r2SCAN+rVV10 run on tetragonal Ag4AuTe5 [#87] finished: color coordinate L* = 78, color coordinate a* = 20, b* = 37, chroma C* = 42
DFT-r2SCAN run on hexagonal Yb [#194] finished: color coordinate L* = 81, color coordinate a* = 0.00, b* = -2, chroma C* = 2
DFT-r2SCAN run on La2Au4InGe3 [P-4m2] finished: color coordinate L* = 78, color coordinate a* = 2, b* = 3, chroma C* = 3
DFT-r2SCAN run on UCo2Ge2 [I4/mmm] finished: color coordinate L* = 73, color coordinate a* = 1, b* = 2, chroma C* = 3
DFT-r2SCAN run on tetragonal AgGa2Al9 [#123] finished: color coordinate L* = 97, color coordinate a* = 0.00, b* = 0.00, chroma C* = 0.00
DFT-r2SCAN run on orthorhombic Co3As [#63] finished: color coordinate L* = 82, color coordinate a* = 0.00, b* = 2, chroma C* = 2
r2SCAN+rVV10 run on monoclinic La4BBrCl4 [#12] finished: color coordinate L* = 49, color coordinate a* = -3, b* = 4, chroma C* = 5
DFT-r2SCAN run on rhombohedral CaLa2Zn9 [#166] finished: color coordinate L* = 84, color coordinate a* = 0.00, b* = -1, chroma C* = 1